Q: What does r2SCAN give for VNi15Ge4 [P4/mmm, tetragonal]?
A: The R(450 nm) is 60 %, the R(550 nm) is 67 %, the R(633 nm) is 69 % and the R(650 nm) is 70 %.

Task: estimate the r2SCAN result for Y3Rh5Ga2 [P4/mbm, tetragonal].
Answer: R(450 nm) 38 %, R(550 nm) 55 %, R(633 nm) 59 % and R(650 nm) 59 %

Task: estimate the r2SCAN result for Ba3Ga2Si4 [C2/m, monoclinic].
Answer: R(450 nm) 37 %, R(550 nm) 34 %, R(633 nm) 30 % and R(650 nm) 31 %

Q: What does r2SCAN give for Ti4ZnSnC2 [P-6m2]?
A: The R(450 nm) is 41 %, the R(550 nm) is 44 %, the R(633 nm) is 51 % and the R(650 nm) is 53 %.

Q: What does r2SCAN give for Co6Ge2C [P4/mmm, tetragonal]?
A: The R(450 nm) is 50 %, the R(550 nm) is 53 %, the R(633 nm) is 54 % and the R(650 nm) is 54 %.

Q: What does r2SCAN+rVV10 give for Y4ZrSb5 [I4/mmm, tetragonal]?
A: The R(450 nm) is 41 %, the R(550 nm) is 39 %, the R(633 nm) is 38 % and the R(650 nm) is 38 %.

Task: estimate the r2SCAN result for Zr3Al2O [P4_132, cubic].
Answer: R(450 nm) 50 %, R(550 nm) 51 %, R(633 nm) 52 % and R(650 nm) 53 %

Q: What does r2SCAN give for Sc6RuZn5 [Cmmm, orthorhombic]?
A: The R(450 nm) is 48 %, the R(550 nm) is 49 %, the R(633 nm) is 48 % and the R(650 nm) is 48 %.

Task: estimate the r2SCAN result for AgAu14Bi [P4/mmm, tetragonal].
Answer: R(450 nm) 51 %, R(550 nm) 63 %, R(633 nm) 77 % and R(650 nm) 78 %

Task: estimate the r2SCAN result for AgZnAl2 [P2/m, monoclinic].
Answer: R(450 nm) 76 %, R(550 nm) 74 %, R(633 nm) 80 % and R(650 nm) 80 %

Q: What does r2SCAN give for Cr3FeAl2 [P4mm, tetragonal]?
A: The R(450 nm) is 51 %, the R(550 nm) is 51 %, the R(633 nm) is 51 % and the R(650 nm) is 50 %.

Task: estimate the r2SCAN result for ScPdAl3 [Pnma, orthorhombic].
Answer: R(450 nm) 54 %, R(550 nm) 51 %, R(633 nm) 54 % and R(650 nm) 55 %

Q: What does r2SCAN give for TiRhPdIn [I-4m2, tetragonal]?
A: The R(450 nm) is 55 %, the R(550 nm) is 52 %, the R(633 nm) is 52 % and the R(650 nm) is 52 %.

Task: estimate the r2SCAN result for YRu2SiC [Cmcm, orthorhombic].
Answer: R(450 nm) 45 %, R(550 nm) 49 %, R(633 nm) 48 % and R(650 nm) 49 %

Task: estimate the r2SCAN result for CaLaNi8C2 [P6/mmm, hexagonal].
Answer: R(450 nm) 53 %, R(550 nm) 57 %, R(633 nm) 55 % and R(650 nm) 55 %

Q: What does r2SCAN give for BaScGe [P4/nmm, tetragonal]?
A: The R(450 nm) is 44 %, the R(550 nm) is 43 %, the R(633 nm) is 41 % and the R(650 nm) is 40 %.

Task: estimate the r2SCAN result for La6RhIr2Pt [R3, rhombohedral].
Answer: R(450 nm) 46 %, R(550 nm) 45 %, R(633 nm) 41 % and R(650 nm) 43 %

Task: estimate the r2SCAN result for Y2Ir3PtGe4 [P-4m2].
Answer: R(450 nm) 41 %, R(550 nm) 46 %, R(633 nm) 55 % and R(650 nm) 57 %

Q: What does r2SCAN give for Y3Pt2Zn9 [Immm, orthorhombic]?
A: The R(450 nm) is 53 %, the R(550 nm) is 59 %, the R(633 nm) is 63 % and the R(650 nm) is 64 %.

Q: What does r2SCAN give for TiCoSi [P-62m, hexagonal]?
A: The R(450 nm) is 54 %, the R(550 nm) is 56 %, the R(633 nm) is 56 % and the R(650 nm) is 56 %.

Q: What does r2SCAN give for AgCoSe2 [P21/m]?
A: The R(450 nm) is 37 %, the R(550 nm) is 46 %, the R(633 nm) is 44 % and the R(650 nm) is 44 %.

Task: estimate the r2SCAN result for LaRuPN [P4/nmm, tetragonal].
Answer: R(450 nm) 33 %, R(550 nm) 34 %, R(633 nm) 33 % and R(650 nm) 33 %

Q: What does r2SCAN give for W5RhIr6 [Immm, orthorhombic]?
A: The R(450 nm) is 59 %, the R(550 nm) is 62 %, the R(633 nm) is 63 % and the R(650 nm) is 62 %.

Q: What does r2SCAN give for Cu8AgAl4 [Pmm2, orthorhombic]?
A: The R(450 nm) is 61 %, the R(550 nm) is 63 %, the R(633 nm) is 64 % and the R(650 nm) is 65 %.

Task: estimate the r2SCAN result for La3Cu2Si3 [Cmcm, orthorhombic].
Answer: R(450 nm) 43 %, R(550 nm) 46 %, R(633 nm) 50 % and R(650 nm) 50 %

Task: estimate the r2SCAN result for Y2Pd4Zn5 [Fmmm, orthorhombic].
Answer: R(450 nm) 46 %, R(550 nm) 53 %, R(633 nm) 61 % and R(650 nm) 62 %

Task: estimate the r2SCAN result for Mg2CuZn [Cmcm, orthorhombic].
Answer: R(450 nm) 77 %, R(550 nm) 81 %, R(633 nm) 83 % and R(650 nm) 83 %

Q: What does r2SCAN give for MgGa4Al [P-6m2]?
A: The R(450 nm) is 82 %, the R(550 nm) is 78 %, the R(633 nm) is 75 % and the R(650 nm) is 74 %.

Task: estimate the r2SCAN result for La5Pd5Pt2 [C2/m, monoclinic].
Answer: R(450 nm) 44 %, R(550 nm) 44 %, R(633 nm) 49 % and R(650 nm) 50 %

Q: What does r2SCAN give for TaNb2AlB8 [P6/mmm, hexagonal]?
A: The R(450 nm) is 51 %, the R(550 nm) is 55 %, the R(633 nm) is 61 % and the R(650 nm) is 62 %.

Q: What does r2SCAN give for VWCr2 [P4/mmm, tetragonal]?
A: The R(450 nm) is 58 %, the R(550 nm) is 60 %, the R(633 nm) is 58 % and the R(650 nm) is 57 %.

Q: What does r2SCAN give for CaAu4Ge [Pmma, orthorhombic]?
A: The R(450 nm) is 55 %, the R(550 nm) is 57 %, the R(633 nm) is 55 % and the R(650 nm) is 56 %.